First-principles data

Within DFT-r2SCAN, a (110)-oriented surface of orthorhombic HfZr2Rh3 in No. 71 is found to have a work function Φ of 3.86 eV.
A (10-10)-oriented surface of hexagonal V2GeC in No. 194 was studied in DFT-r2SCAN, where its work function Φ equals 4.05 eV.
The (010) surface of CuPS in Pnma was studied in DFT-r2SCAN, where its work function Φ equals 5.28 eV.
A (31-2)-oriented surface of monoclinic TaCo2B2 in No. 12 was studied in DFT-r2SCAN, where its work function Φ equals 4.72 eV.